1. interstitial Cl atom in the vicinity of the SiO2/Si3N4 interface, 2.5 Å inside a-SiO2 from interface 2, coordinated by 1 N (q = +1) or 1 Si (q = -1): HISS (remark: one site in one model; the same calculation in HSE06 missed its lab check) (0/-1) charge transition level above the a-Si3N4 VBM 1.76 eV
2. N vacancy near the interface of a Si3N4 layer on the polar faces of GaN, 6.0 Å inside GaN from its N-polar (000-1) interface with Si3N4 (interface 2), bonded to 4 Ga: HSE06 hybrid DFT (remark: one site in one model; this method missed its lab check) (+1/0) charge transition level above the a-Si3N4 VBM 2.71 eV, E_C − E_t (+1/0, a-Si3N4) 1.74 eV, 0/-1 CTL relative to the GaN VBM 3.04 eV, thermodynamic transition level (0/-1), energy below the conduction band edge of GaN 0.17 eV, (0/-1) charge transition level above the a-Si3N4 VBM 2.80 eV, E_C − E_t (0/-1, a-Si3N4) 1.65 eV
3. N vacancy near the interface of a Si3N4 layer on the polar faces of Al0.25Ga0.75N, a-Si3N4, 5.5 Å from interface 1 on metal-polar Al0.25Ga0.75N(0001), site with 3 Si neighbours: HSE06 hybrid DFT (remark: one site in one model; a metastable level; the defect moves or rebonds away from this site; this method missed its lab check) (0/-1) charge transition level above the a-Si3N4 VBM 1.38 eV, E_C − E_t (0/-1, a-Si3N4) 3.06 eV
4. an N vacancy near the interface of amorphous Al2O3 on amorphous Si3N4, 3.1 Å into the amorphous Si3N4 from interface 2, at a site bonded to 3 Si: HISS (remark: one site in one model; a metastable level in HSE06; the same calculation in HSE06 missed its lab check) (0/-1) charge transition level above the a-Si3N4 VBM 2.77 eV